Simulation summary

Compound  Case  Theory  Remark  Total spin magnetic moment (q = -2) [μB]  Minimum bond length at the O atom (O–Ga bond), charge state -2 [Å]  Q(O) from IAO analysis, charge state -2 [e]
interstitial O near the interface of amorphous Al2O3 on β-Ga2O3(-201)  4.2 Å into the β-Ga2O3 from interface 1, bonded to 2 O at charge +2, bonded to 3 Ga at charge -2  HSE  one site in one model  0.00  1.925  -0.81